Relaxed structures from a DFT study of interstitial O near the interface of amorphous SiO2 on amorphous InGaZnO4

They can include metastable forms and reference structures, such as a clean host or a free molecule. Learned potentials proposed many of the starting structures, and made any amorphous part.

A periodic cell (Ga20In20O151Si35Zn20), relaxed in r2SCAN:
246
Lattice="11 0 0 0 11 0 0 0 26.3236" pbc="T T T"
O 6.883 4.548 0.019
Si 9.319 10.097 0.113
O 7.626 9.984 0.18
O 4.715 10.291 0.159
O 6.714 1.901 0.416
O 9.761 0.565 0.477
O 1.545 7.476 0.54
Zn 8.83 2.161 0.644
O 4.638 3.768 0.576
Zn 0.459 5.783 0.602
Ga 6.28 0.166 0.743
O 2.145 2.528 0.745
O 2.039 10.437 0.82
In 5.423 5.807 0.949
O 9.559 6.024 1.032
O 6.691 7.46 1.177
O 10 9.047 1.18
Ga 0.891 8.759 1.907
Zn 2.999 3.902 1.982
In 8.674 7.576 1.97
In 1.845 1.03 2.205
O 9.041 3.242 2.221
O 1.051 4.759 2.24
O 6.066 10.827 2.512
Zn 4.581 9.432 2.646
O 4.304 5.431 2.688
O 2.63 8.49 2.845
Ga 10.668 3.653 2.92
O 10.887 7.522 3.126
O 6.008 2.896 3.184
O 0.694 10.303 3.153
O 3.474 10.957 3.299
O 0.462 2.075 3.407
O 3.151 2.564 3.438
Zn 7.857 2.517 3.525
Zn 3.618 7.026 3.711
O 8.153 8.572 3.741
Ga 5.556 4.557 3.809
Zn 0.758 5.955 3.919
Zn 7.366 10.315 3.936
In 5.007 1.242 3.974
O 7.023 5.682 3.967
O 5.09 8.255 4.167
Ga 2.213 9.882 4.169
O 8.548 0.847 4.274
O 10.309 4.586 4.549
In 10.635 0.627 4.698
O 2.388 6.183 4.933
Zn 6.766 7.455 4.851
In 9.943 8.236 4.868
Ga 2.549 2.251 5.159
O 6.056 10.907 5.275
O 1.782 0.59 5.399
O 4.759 4.648 5.463
In 8.354 5.023 5.478
O 7.28 3.188 5.601
O 2.69 9.023 5.706
O 10.806 9.828 5.804
O 4.272 1.966 5.908
Zn 4.913 9.328 5.912
O 8.582 7.061 6.012
O 0.169 7.019 6.159
O 10.116 1.885 6.345
O 1.854 3.594 6.258
Ga 3.132 5.016 6.267
In 7.924 1.293 6.394
Zn 10.853 3.694 6.353
Ga 1.879 7.56 6.517
Ga 5.603 3.512 6.725
O 6.131 7.923 6.825
O 8.295 10.347 6.999
O 9.425 4.807 7.345
In 1.962 10.505 7.258
O 2.962 6.391 7.454
Ga 4.493 0.975 7.613
O 6.125 1.822 7.644
O 6.595 4.935 7.629
Ga 9.991 6.672 7.583
Ga 7.493 8.84 7.648
Zn 10.079 9.844 7.634
O 4.219 10.164 7.574
O 3.991 3.912 7.891
O 2.736 1.282 8.162
O 1.547 8.639 8.186
Zn 5.665 6.615 8.326
Zn 10.349 1.694 8.376
Ga 2.372 3.044 8.422
O 9.155 8.185 8.429
O 0.297 0.022 8.528
O 8.457 2.21 8.467
Ga 7.949 4.048 8.604
O 0.54 3.294 8.695
O 0.319 6.198 8.853
O 6.843 9.372 9.299
In 2.296 6.977 9.411
O 4.372 7.625 9.44
Ga 6.744 1.502 9.492
O 5.005 0.734 9.734
Ga 10.775 4.67 9.696
In 4.762 9.613 9.699
Zn 4.778 4.06 9.802
O 6.585 3.368 9.902
O 8.934 4.857 9.985
Zn 0.947 9.647 10.03
O 3.069 3.018 10.226
O 6.409 6.316 10.4
O 3.548 5.535 10.541
In 8.483 9.152 10.565
O 2.851 10.096 10.706
O 7.753 0.841 10.888
O 10.248 10.238 10.878
In 3.133 1.104 10.968
O 1.406 7.977 11.112
Ga 7.986 5.934 11.247
O 9.873 2.551 11.311
O 0.597 4.951 11.326
Ga 4.831 6.694 11.302
Zn 2.433 4.276 11.542
O 9.144 7.323 11.588
Ga 10.538 0.871 11.69
In 7.831 2.869 11.744
O 1.255 1.429 11.966
O 4.675 8.412 12.034
O 5.781 2.535 12.328
O 7.264 9.234 12.256
In 0.195 6.846 12.403
Zn 10.678 3.794 12.622
O 7.598 4.767 12.59
Zn 7.578 0.236 12.728
In 2.726 8.849 12.732
O 3.61 1.238 13.024
O 4.591 5.668 13.055
O 2.209 6.806 13.409
O 10.231 0.006 13.511
O 5.835 0.075 13.498
Si 5.144 1.559 13.493
O 2.468 4.128 13.458
Zn 8.6 8.375 13.499
Ga 5.749 9.128 13.464
O 10.236 5.441 13.634
O 8.286 2.102 13.745
O 10.547 8.34 13.767
In 6.023 4.22 13.94
Si 3.154 5.571 13.903
O 1.56 10.087 13.891
O 8.902 10.477 13.89
In 1.893 1.986 13.994
O 10.882 2.64 14.132
Si 0.063 9.764 14.326
O 6.911 7.995 14.475
O 4.149 9.129 14.532
O 5.222 2.497 14.784
Si 9.418 2.466 14.855
Si 9.767 5.371 15.19
O 9.039 3.946 15.45
O 6.339 5.492 15.441
O 3.462 5.591 15.485
O 8.758 6.597 15.534
Si 7.136 6.838 15.635
O 10.573 9.977 15.848
O 2.189 2.01 15.958
O 9.629 1.449 16.09
O 0.093 5.499 16.105
Si 4.131 9.675 16.081
O 5.442 10.601 16.248
O 2.814 10.506 16.5
O 7.946 10.591 16.657
Si 9.524 10.937 16.654
Si 3.665 5.085 17.018
Si 2.539 0.993 17.13
O 4.509 3.727 17.056
O 6.727 7.441 17.081
O 4.284 8.467 17.132
Si 6.555 0.131 17.281
O 6.395 1.745 17.419
O 2.168 4.904 17.642
Si 0.637 5.431 17.613
Si 5.044 2.499 17.939
Si 5.324 7.492 17.89
O 3.854 1.408 18
O 4.52 6.098 17.958
O 1.333 0.962 18.205
O 0.593 6.94 18.224
O 9.997 10.777 18.189
O 10.658 4.5 18.514
O 6.369 10.531 18.78
Si 10.995 0.707 19.042
O 10.13 2.047 19.323
O 5.39 3.07 19.428
O 5.748 8.043 19.369
O 2.59 8.056 19.597
Si 1.13 7.353 19.679
Si 10.393 3.553 19.794
Si 5.831 9.572 19.944
O 0.384 0.019 20.445
O 3.16 4.068 20.43
O 0.135 8.388 20.43
O 4.304 9.902 20.392
O 1.291 6.017 20.57
O 0.7 3.492 20.736
Si 4.733 3.834 20.67
O 9.151 4.097 20.713
O 5.351 5.318 20.908
Si 3.304 8.742 20.886
Si 1.799 4.589 21.101
Si 0.601 9.684 21.304
O 6.691 9.751 21.299
O 4.028 7.569 21.755
O 2.143 9.455 21.754
O 4.943 2.978 22.029
Si 5.044 6.364 22.099
Si 8.825 3.948 22.289
O 7.532 3.02 22.532
O 6.482 6.978 22.467
O 1.962 4.745 22.697
O 10.784 9.821 22.672
Si 6.717 10.349 22.818
O 6.053 0.822 22.911
O 8.907 8.025 22.883
Si 6.098 2.421 23.005
O 10.149 3.402 23.038
O 8.535 5.392 23.035
O 8.297 10.587 23.142
Si 7.862 6.865 23.249
O 4.422 5.527 23.374
Si 9.425 9.477 23.421
Si 2.955 5.047 23.915
O 6.04 9.371 23.896
O 5.776 2.9 24.526
Si 10.565 3.424 24.605
O 0.733 2.334 24.845
O 2.971 3.674 24.794
O 2.402 6.325 24.764
O 7.593 6.909 24.861
O 9.725 9.456 25.004
O 2.834 9.076 25.113
O 2.993 0.915 25.167
O 10.91 4.917 25.197
Si 2.243 2.362 25.45
O 9.134 3.163 25.367
In 8.714 5.262 25.673
Si 2.76 7.565 25.745
In 6.213 8.438 25.673
Si 3.13 10.466 25.938
Si 5.942 3.22 26.1
O 4.316 7.295 26.245

A periodic cell (Ga20In20O151Si35Zn20, charge +2), relaxed in r2SCAN:
246
Lattice="11 0 0 0 11 0 0 0 26.3236" pbc="T T T"
O 6.851 4.551 0.014
Si 9.284 10.099 0.117
O 7.592 9.973 0.166
O 4.674 10.282 0.181
O 6.68 1.901 0.403
O 9.707 0.559 0.545
O 1.53 7.469 0.538
Zn 8.794 2.169 0.632
O 4.608 3.765 0.588
Zn 0.432 5.784 0.575
Ga 6.254 0.163 0.72
O 2.121 2.484 0.738
O 2.01 10.387 0.823
In 5.388 5.813 0.926
O 9.525 6.009 1.021
O 6.597 7.508 1.19
O 9.975 9.037 1.168
In 8.602 7.576 1.887
Ga 0.925 8.755 1.863
Zn 3.015 3.865 1.952
In 1.898 0.996 2.2
O 9.066 3.229 2.221
O 1.083 4.731 2.183
O 6.094 10.803 2.501
Zn 4.644 9.378 2.613
O 4.334 5.416 2.697
O 2.767 8.458 2.811
Ga 10.723 3.614 2.87
O 0.013 7.495 3.078
O 6.049 2.856 3.173
O 0.754 10.24 3.166
O 3.535 10.933 3.298
O 0.49 2.029 3.367
O 3.182 2.541 3.437
Zn 7.895 2.492 3.523
Zn 3.715 7.006 3.733
O 8.195 8.551 3.688
Ga 5.598 4.527 3.775
Zn 0.864 5.919 3.848
Zn 7.442 10.292 3.844
O 7.064 5.644 3.928
In 5.062 1.209 3.971
Ga 2.298 9.819 4.123
O 5.191 8.241 4.24
O 8.597 0.819 4.261
O 10.414 4.538 4.511
In 10.694 0.593 4.663
In 10.014 8.177 4.771
O 2.459 6.146 4.928
Zn 6.879 7.412 4.873
Ga 2.604 2.209 5.16
O 6.216 10.897 5.273
O 1.8 0.561 5.407
O 4.83 4.589 5.449
In 8.457 4.949 5.378
O 7.363 3.147 5.579
O 2.709 9.007 5.692
O 10.6 9.836 5.779
O 4.316 1.885 5.906
O 8.643 6.97 5.868
Zn 5.078 9.31 5.929
O 0.236 7.013 6.106
O 10.164 1.855 6.327
O 1.928 3.552 6.283
Zn 10.931 3.663 6.306
Ga 3.214 4.975 6.266
In 7.964 1.216 6.358
Ga 1.956 7.506 6.465
Ga 5.697 3.499 6.717
O 6.275 7.932 6.912
In 2.079 10.477 7.235
O 9.507 4.766 7.295
O 3.093 6.395 7.414
Ga 10.068 6.62 7.512
O 4.337 10.131 7.537
O 8.21 10.506 7.517
Ga 4.59 0.956 7.633
O 6.211 1.829 7.608
Zn 10.087 9.822 7.638
O 6.655 4.89 7.666
O 4.074 3.901 7.89
Ga 7.581 8.805 7.87
O 2.834 1.235 8.223
O 1.638 8.621 8.168
Zn 10.436 1.657 8.324
Zn 5.711 6.571 8.318
O 9.283 8.118 8.307
Ga 2.476 3.019 8.434
O 8.574 2.203 8.468
O 0.383 10.989 8.462
Ga 8.034 4.014 8.595
O 0.638 3.22 8.749
O 0.429 6.132 8.769
Ga 6.919 1.417 9.4
In 2.362 6.928 9.359
O 4.437 7.585 9.465
Ga 10.84 4.645 9.64
O 6.918 9.02 9.593
O 5.147 0.665 9.673
In 4.85 9.569 9.689
Zn 4.934 4.094 9.811
O 6.712 3.245 9.932
O 9.008 4.874 9.936
Zn 0.996 9.595 9.921
O 3.24 3.015 10.228
O 6.326 6.014 10.419
O 3.526 5.545 10.566
O 2.93 10.074 10.647
O 10.4 10.29 10.807
O 7.781 0.643 10.866
In 3.227 1.083 10.904
In 8.473 9.488 10.871
O 1.434 7.973 11.019
Ga 7.98 5.825 11.211
O 0.593 4.926 11.312
Ga 4.845 6.689 11.3
O 9.86 2.49 11.388
Zn 2.435 4.229 11.498
O 9 7.294 11.652
Ga 10.681 0.868 11.768
In 7.833 2.659 11.789
O 1.36 1.621 11.886
O 4.866 8.464 12.015
In 0.215 6.852 12.305
O 5.816 2.487 12.369
Zn 10.65 3.801 12.612
O 7.689 4.627 12.59
In 2.82 8.863 12.607
O 7.662 9.432 12.809
O 3.701 1.075 12.994
O 4.624 5.697 13.069
O 2.246 6.842 13.3
O 10.049 0.023 13.366
O 2.507 4.15 13.431
O 1.512 10.188 13.446
Si 5.189 1.485 13.518
Ga 5.799 9.177 13.538
Zn 8.031 0.153 13.605
O 10.298 5.46 13.625
Zn 8.602 7.892 13.612
O 10.51 8.378 13.577
O 6.034 0.096 13.658
In 1.985 2.015 13.907
O 8.279 2.026 13.94
In 6.026 4.227 13.878
Si 3.157 5.611 13.872
Si 0.043 9.852 13.962
O 10.906 2.623 14.118
O 6.688 7.76 14.397
O 4.105 9.229 14.477
O 5.15 2.526 14.738
Si 9.507 2.468 14.94
Si 9.773 5.395 15.16
O 8.659 6.597 15.338
O 9.107 3.954 15.473
O 6.349 5.3 15.535
O 3.386 5.705 15.465
Si 7.012 6.726 15.629
O 0.056 9.936 15.626
O 9.589 9.733 15.766
O 2.163 2.029 15.879
Si 4.005 9.725 16.045
O 0.003 5.662 16.142
O 9.701 1.42 16.151
O 5.229 10.748 16.269
O 2.657 10.51 16.455
O 7.672 10.886 16.713
Si 9.254 0.005 16.787
O 4.274 3.787 17.023
Si 3.532 5.199 17.008
O 6.661 7.412 17.043
Si 2.405 1.008 17.082
O 4.235 8.503 17.059
Si 6.265 0.316 17.356
O 6.168 1.92 17.436
O 2.05 5.056 17.652
Si 0.506 5.525 17.663
O 4.444 6.158 17.945
Si 5.257 7.545 17.866
O 3.671 1.456 18.006
Si 4.804 2.618 17.969
O 1.145 1.022 18.078
O 9.885 10.741 18.226
O 0.397 6.996 18.328
O 10.558 4.499 18.486
O 6.137 10.688 18.834
Si 10.895 0.733 19.03
O 10.008 2.056 19.314
O 5.687 8.141 19.313
O 5.178 3.176 19.436
O 2.443 8.022 19.688
Si 10.298 3.566 19.784
Si 0.952 7.386 19.783
Si 5.68 9.642 19.965
O 0.402 0.069 20.398
O 4.146 9.904 20.41
O 3.046 4.255 20.478
O 10.985 8.468 20.494
O 0.622 3.489 20.702
Si 4.604 3.943 20.712
O 9.072 4.127 20.708
O 1.042 6.05 20.687
O 5.304 5.39 20.935
Si 3.174 8.744 20.951
Si 1.645 4.634 21.155
Si 0.506 9.763 21.33
O 6.562 9.792 21.306
O 3.953 7.607 21.81
O 2.022 9.464 21.826
O 4.829 3.047 22.041
Si 4.972 6.405 22.147
Si 8.744 3.976 22.285
O 7.433 3.071 22.517
O 6.402 7.017 22.55
O 10.639 9.997 22.646
O 1.823 4.71 22.753
Si 6.583 10.393 22.828
O 5.933 0.873 22.876
O 8.844 8.079 22.887
Si 5.999 2.469 22.99
O 10.067 3.405 23.023
O 8.484 5.425 23.044
O 8.153 10.617 23.192
Si 7.819 6.904 23.268
O 4.321 5.526 23.375
Si 9.327 9.547 23.422
Si 2.868 5.021 23.928
O 5.884 9.433 23.908
O 5.711 2.921 24.527
Si 10.515 3.407 24.582
O 0.682 2.319 24.833
O 2.925 3.65 24.805
O 2.319 6.297 24.782
O 7.58 6.949 24.89
O 9.697 9.512 24.992
O 2.804 9.056 25.095
O 2.938 0.88 25.159
O 10.852 4.901 25.184
Si 2.193 2.331 25.439
O 9.087 3.146 25.355
In 8.681 5.257 25.643
In 6.144 8.45 25.645
Si 2.727 7.546 25.723
Si 3.096 10.438 25.926
Si 5.905 3.222 26.095
O 4.285 7.269 26.195

A periodic cell (Ga20In20O151Si35Zn20, charge +2), relaxed in r2SCAN:
246
Lattice="11 0 0 0 11 0 0 0 26.3236" pbc="T T T"
Si 9.292 10.085 0.135
O 7.599 9.977 0.188
O 4.671 10.267 0.18
O 6.69 1.893 0.376
O 9.74 0.55 0.512
O 1.526 7.462 0.529
Zn 8.797 2.144 0.599
O 4.62 3.761 0.568
Zn 0.452 5.768 0.559
Ga 6.247 0.164 0.712
O 2.128 2.491 0.722
O 2 10.398 0.804
In 5.404 5.801 0.929
O 9.55 5.985 1.022
O 6.654 7.463 1.173
O 9.98 9.031 1.192
Zn 2.995 3.87 1.944
In 8.646 7.543 1.926
Ga 0.887 8.739 1.874
In 1.846 1.001 2.177
O 9.038 3.201 2.194
O 1.062 4.726 2.183
O 6.046 10.825 2.484
Zn 4.569 9.409 2.561
O 4.283 5.414 2.668
Ga 10.684 3.614 2.846
O 2.672 8.466 2.803
O 10.935 7.492 3.101
O 6.006 2.858 3.151
O 0.701 10.256 3.157
O 3.474 10.941 3.276
O 0.47 2.043 3.378
O 3.146 2.551 3.434
Zn 7.854 2.485 3.499
Zn 3.641 7.008 3.692
O 8.171 8.564 3.686
Ga 5.545 4.524 3.751
Zn 7.374 10.288 3.832
O 7.008 5.651 3.874
Zn 0.8 5.917 3.851
In 4.999 1.222 3.952
O 5.115 8.253 4.144
Ga 2.241 9.837 4.125
O 8.559 0.804 4.247
O 10.347 4.549 4.473
In 10.654 0.579 4.649
Zn 6.804 7.429 4.79
In 9.967 8.182 4.823
O 2.404 6.151 4.923
Ga 2.527 2.217 5.145
O 6.117 10.89 5.229
In 8.39 4.976 5.341
O 1.768 0.551 5.406
O 4.778 4.6 5.426
O 7.33 3.149 5.543
O 2.66 9.002 5.678
Zn 4.966 9.332 5.85
O 10.622 9.831 5.821
O 4.245 1.921 5.898
O 8.556 6.989 5.86
O 0.198 6.978 6.135
Zn 10.852 3.647 6.242
Ga 3.148 4.957 6.231
In 7.963 1.215 6.328
O 10.178 1.824 6.323
O 1.849 3.563 6.274
Ga 1.925 7.506 6.472
Ga 5.638 3.47 6.67
O 6.126 7.907 6.792
O 9.446 4.746 7.236
In 1.947 10.476 7.248
O 3.158 6.406 7.39
O 8.107 10.428 7.414
O 6.156 1.788 7.526
Ga 10.03 6.576 7.543
O 4.22 10.139 7.486
Ga 4.498 0.96 7.599
O 6.556 4.867 7.635
Zn 9.979 9.816 7.659
Ga 7.489 8.701 7.759
O 4.014 3.923 7.882
Zn 5.301 6.525 7.995
O 1.602 8.569 8.149
O 2.745 1.262 8.23
O 9.194 8.074 8.282
Zn 10.44 1.663 8.356
O 8.542 2.163 8.37
Ga 2.437 3.059 8.477
Ga 7.985 3.975 8.495
O 0.276 10.92 8.57
O 0.379 6.066 8.797
O 0.615 3.213 8.896
Ga 6.89 1.327 9.262
In 2.265 6.906 9.388
O 4.369 7.513 9.474
O 6.779 8.963 9.454
O 5.098 0.648 9.595
In 4.752 9.536 9.564
Zn 4.97 4.084 9.816
Ga 10.761 4.635 9.765
O 8.907 4.892 9.835
O 6.717 3.138 9.865
Zn 0.972 9.564 9.943
O 3.276 3.082 10.25
O 6.034 5.684 10.527
O 2.894 10.126 10.538
O 7.77 0.533 10.693
In 3.243 1.118 10.84
O 3.216 5.628 10.772
In 8.266 9.387 10.808
Ga 7.776 5.743 11.083
O 1.504 7.976 11.097
O 10.343 9.796 11.083
Ga 4.688 6.674 11.302
O 9.857 2.668 11.38
O 0.383 4.993 11.487
O 8.576 7.295 11.511
In 7.814 2.479 11.62
Zn 2.214 4.135 11.593
O 4.887 8.47 12.009
O 1.636 2.099 12.172
O 5.893 2.432 12.427
Ga 10.897 1.691 12.519
O 7.824 4.495 12.501
In 0.49 6.845 12.537
In 2.907 9.047 12.588
Zn 9.906 4.247 12.664
Si 10.783 9.863 12.669
O 7.653 9.494 12.831
O 3.788 0.782 12.854
O 1.313 10.265 12.932
O 4.689 5.745 13.136
O 9.991 0.202 13.211
Zn 8.554 7.768 13.428
O 10.4 8.465 13.387
Si 5.168 1.379 13.463
O 2.373 7.053 13.501
Ga 5.871 9.139 13.546
Zn 8.019 0.215 13.641
O 2.474 4.402 13.562
O 6.069 0.103 13.847
In 6.047 4.159 13.798
O 10.058 5.821 13.792
O 10.713 2.829 14.016
Si 3.264 5.774 13.982
O 8.17 2.108 14.091
In 2.539 2.368 14.127
O 6.778 7.669 14.358
O 4.163 9.215 14.495
O 4.695 2.5 14.563
Si 9.428 2.601 15.007
O 6.463 5.207 15.446
Si 9.735 5.554 15.372
O 9.132 4.065 15.621
O 3.513 5.812 15.576
Si 7 6.687 15.658
O 0.263 9.982 15.669
O 8.645 6.672 15.784
O 9.988 9.836 15.818
O 1.917 2.083 15.984
Si 4.03 9.693 16.063
O 9.789 1.517 16.168
O 0.109 5.723 16.167
O 2.747 10.626 16.336
O 5.354 10.547 16.388
O 7.81 10.861 16.656
Si 9.363 0.129 16.833
O 4.383 3.811 17.002
O 6.443 7.411 16.974
Si 2.417 1.043 17.093
Si 3.584 5.197 17.078
O 4.035 8.473 17.113
O 6.227 1.869 17.341
Si 6.391 0.262 17.358
O 2.093 4.963 17.667
Si 0.595 5.559 17.691
O 3.733 1.488 17.944
Si 4.897 2.61 17.928
Si 5.13 7.57 17.9
O 4.396 6.152 18.101
O 1.272 0.879 18.21
O 0.575 7.052 18.319
O 9.932 10.793 18.272
O 10.577 4.603 18.512
O 6.341 10.731 18.878
Si 10.965 0.753 19.113
O 10.108 2.114 19.263
O 5.683 8.209 19.286
O 5.287 3.162 19.396
O 2.574 8.133 19.691
Si 10.339 3.623 19.779
Si 1.112 7.439 19.783
Si 5.789 9.685 19.98
O 3.105 4.144 20.436
O 0.34 0.113 20.526
O 0.119 8.487 20.511
O 4.27 10.004 20.45
O 1.24 6.083 20.642
O 0.657 3.547 20.696
Si 4.677 3.912 20.678
O 9.094 4.125 20.7
O 5.303 5.39 20.911
Si 3.291 8.835 20.973
Si 1.745 4.635 21.127
O 6.676 9.764 21.317
Si 0.585 9.775 21.394
O 4.036 7.658 21.812
O 2.13 9.558 21.832
O 4.911 3.018 22.002
Si 5.016 6.412 22.132
Si 8.79 3.967 22.284
O 7.492 3.049 22.517
O 6.463 6.995 22.503
O 1.905 4.723 22.721
O 10.755 9.904 22.744
Si 6.682 10.378 22.839
O 6.013 0.849 22.876
O 8.891 8.058 22.875
Si 6.058 2.448 22.983
O 10.12 3.397 23.004
O 8.53 5.412 23.035
O 8.256 10.612 23.182
Si 7.861 6.888 23.257
O 4.372 5.54 23.368
Si 9.388 9.503 23.452
Si 2.921 5.027 23.923
O 5.987 9.412 23.913
O 5.733 2.916 24.504
Si 10.544 3.404 24.572
O 0.712 2.315 24.813
O 2.958 3.645 24.784
O 2.363 6.293 24.78
O 7.604 6.929 24.87
O 9.688 9.44 25.029
O 2.964 0.881 25.147
O 2.81 9.051 25.091
O 10.883 4.896 25.169
O 9.111 3.142 25.331
Si 2.219 2.332 25.424
In 8.7 5.245 25.648
Si 2.741 7.546 25.734
In 6.192 8.431 25.662
Si 3.095 10.436 25.921
Si 5.917 3.219 26.077
O 4.298 7.282 26.223
O 6.864 4.543 26.32

A periodic cell (Ga20In20O151Si35Zn20, charge +2), relaxed in r2SCAN:
246
Lattice="11 0 0 0 11 0 0 0 26.3236" pbc="T T T"
Si 9.314 10.089 0.131
O 4.737 10.275 0.101
O 7.624 9.965 0.191
O 6.721 1.888 0.422
O 1.545 7.464 0.527
O 9.751 0.548 0.552
Zn 8.83 2.155 0.618
O 4.648 3.745 0.58
Zn 0.441 5.776 0.581
Ga 6.278 0.151 0.736
O 2.161 2.488 0.734
O 2.082 10.398 0.822
In 5.4 5.796 0.912
O 9.529 6.011 0.996
O 6.596 7.498 1.182
O 9.995 9.02 1.181
In 8.594 7.568 1.871
Ga 0.925 8.721 1.881
Zn 3.021 3.856 1.958
In 1.897 0.987 2.194
O 9.055 3.217 2.215
O 1.068 4.714 2.193
O 6.061 10.774 2.508
O 4.314 5.399 2.682
Zn 4.628 9.355 2.674
O 2.753 8.44 2.833
Ga 10.708 3.596 2.877
O 0.003 7.471 3.093
O 0.745 10.227 3.148
O 6.019 2.829 3.185
O 3.518 10.91 3.338
O 0.471 2.005 3.361
O 3.156 2.521 3.443
Zn 7.867 2.466 3.489
Zn 3.686 6.973 3.747
O 8.17 8.534 3.675
Ga 5.563 4.503 3.78
O 7.025 5.62 3.927
Zn 0.837 5.889 3.86
Zn 7.414 10.27 3.857
In 5.037 1.19 4.003
Ga 2.262 9.808 4.146
O 8.558 0.809 4.252
O 5.163 8.206 4.291
O 10.384 4.511 4.521
In 10.651 0.577 4.653
In 9.973 8.143 4.776
O 2.42 6.131 4.948
Zn 6.852 7.394 4.887
Ga 2.561 2.182 5.162
O 6.191 10.874 5.295
O 1.747 0.537 5.416
O 4.779 4.564 5.446
In 8.422 4.923 5.373
O 7.304 3.137 5.607
O 2.648 8.981 5.715
O 8.577 6.949 5.842
O 10.559 9.815 5.764
O 4.261 1.85 5.922
Zn 5.047 9.29 5.988
O 0.172 6.99 6.138
O 10.101 1.832 6.324
O 1.881 3.527 6.288
Zn 10.88 3.637 6.333
Ga 3.176 4.958 6.285
In 7.9 1.202 6.362
Ga 1.897 7.479 6.484
Ga 5.649 3.495 6.734
O 6.248 7.931 6.968
O 9.452 4.765 7.298
In 2.021 10.451 7.25
O 3.006 6.365 7.446
O 8.185 10.508 7.534
O 6.137 1.809 7.632
Ga 10.029 6.598 7.564
Zn 10.044 9.782 7.621
O 4.268 10.107 7.58
Ga 4.518 0.928 7.66
O 6.586 4.898 7.689
O 4.012 3.879 7.875
Ga 7.524 8.832 7.936
O 2.754 1.214 8.229
O 1.561 8.608 8.198
Zn 10.339 1.623 8.316
O 9.222 8.1 8.312
Ga 2.394 3.003 8.393
Zn 5.706 6.599 8.412
O 8.497 2.222 8.48
O 0.306 10.968 8.481
Ga 7.972 4.032 8.601
O 0.55 3.196 8.702
O 0.378 6.113 8.828
Ga 6.814 1.448 9.421
In 2.322 6.929 9.397
O 4.364 7.606 9.489
O 6.857 9.091 9.649
O 5.044 0.667 9.713
Ga 10.781 4.592 9.652
Zn 4.833 4.088 9.799
In 4.753 9.572 9.835
O 6.62 3.284 9.94
O 8.955 4.92 9.921
Zn 0.91 9.6 9.941
O 3.136 3.015 10.187
O 6.327 6.16 10.449
O 3.528 5.521 10.575
O 2.786 10.092 10.771
O 7.697 0.714 10.882
In 3.091 1.104 10.898
In 8.37 9.633 10.942
O 10.336 10.323 10.866
O 1.349 8 11.047
Ga 7.964 5.871 11.219
O 9.778 2.578 11.348
O 0.573 4.857 11.305
Ga 4.793 6.69 11.378
Zn 2.423 4.201 11.528
Ga 10.571 0.953 11.721
O 9.036 7.31 11.715
In 7.765 2.706 11.782
O 1.245 1.69 11.892
O 4.725 8.491 12.04
In 0.199 6.749 12.225
O 5.758 2.523 12.388
Zn 10.617 3.782 12.648
O 7.685 4.663 12.585
In 2.549 8.911 12.823
O 7.587 9.49 12.874
O 3.597 1.13 12.969
O 4.714 5.581 13.059
O 2.412 6.726 13.159
O 9.83 0.27 13.353
O 2.525 4.075 13.446
Si 5.075 1.519 13.498
Zn 8.46 7.874 13.544
Ga 5.683 9.191 13.525
O 5.885 0.114 13.634
O 10.262 5.479 13.615
Zn 7.835 0.275 13.737
O 10.314 8.797 13.69
Si 3.241 5.514 13.845
O 1.344 10.55 13.762
O 0.521 7.993 13.912
In 1.869 1.933 13.96
O 8.133 2.196 14.038
In 6.112 4.176 13.952
O 10.814 2.686 14.212
Si 10.825 10.3 14.199
O 6.545 7.746 14.379
O 3.973 9.242 14.502
O 5.088 2.52 14.752
Si 9.388 2.64 15.014
Si 9.767 5.523 15.154
O 8.65 6.748 15.282
O 3.472 5.628 15.441
O 9.026 4.139 15.509
O 6.416 5.299 15.576
Si 6.984 6.766 15.613
O 10.397 10.329 15.746
O 2.158 2.007 15.937
O 0 5.752 16.14
Si 3.994 9.687 16.092
O 5.327 10.591 16.247
O 9.554 1.717 16.322
O 7.847 10.799 16.449
O 2.688 10.504 16.552
Si 9.413 0.162 16.73
O 4.375 3.724 17.043
Si 3.593 5.117 16.984
O 6.655 7.444 17.032
O 4.201 8.439 17.077
Si 6.448 0.182 17.235
Si 2.431 1.008 17.154
O 6.251 1.779 17.382
O 2.083 4.979 17.574
Si 0.57 5.548 17.633
O 4.473 6.097 17.937
Si 5.255 7.502 17.872
O 3.734 1.426 18.038
Si 4.921 2.53 17.96
O 1.171 1.002 18.161
O 9.827 10.845 18.241
O 0.572 7.027 18.291
O 10.593 4.574 18.489
O 6.42 10.524 18.709
Si 10.875 0.771 19.082
O 10.032 2.124 19.342
O 5.718 8.074 19.32
O 5.334 3.106 19.419
O 2.604 8.106 19.629
Si 1.144 7.409 19.74
Si 10.331 3.638 19.785
Si 5.851 9.599 19.906
O 4.333 9.965 20.348
O 3.117 4.066 20.412
O 0.314 0.077 20.458
O 0.155 8.445 20.49
O 1.305 6.059 20.605
O 0.654 3.542 20.694
Si 4.692 3.876 20.672
O 9.119 4.204 20.728
O 5.277 5.377 20.883
Si 3.326 8.829 20.895
Si 1.772 4.604 21.1
O 6.726 9.767 21.247
Si 0.61 9.759 21.335
O 2.173 9.589 21.734
O 4.054 7.667 21.779
O 4.932 3.028 22.028
Si 5.023 6.413 22.098
Si 8.813 3.993 22.302
O 7.517 3.069 22.528
O 6.489 6.967 22.456
O 1.939 4.704 22.698
O 10.809 9.866 22.712
O 6.061 0.844 22.834
Si 6.734 10.373 22.772
O 8.911 8.054 22.898
Si 6.091 2.44 22.983
O 10.141 3.413 23.02
O 8.542 5.417 23.111
O 8.309 10.617 23.115
Si 7.855 6.904 23.269
O 4.387 5.564 23.359
Si 9.432 9.51 23.425
O 6.056 9.392 23.845
Si 2.935 5.04 23.905
O 5.771 2.867 24.522
Si 10.57 3.408 24.585
O 2.352 6.312 24.744
O 0.74 2.324 24.828
O 2.977 3.673 24.798
O 7.569 6.952 24.88
O 9.725 9.496 25.009
O 2.99 0.896 25.147
O 2.826 9.063 25.083
O 10.898 4.902 25.187
O 9.139 3.138 25.349
Si 2.25 2.348 25.433
In 8.703 5.253 25.609
In 6.154 8.462 25.635
Si 2.743 7.55 25.709
Si 3.14 10.447 25.907
Si 5.947 3.202 26.089
O 4.298 7.268 26.189
O 6.881 4.541 26.318
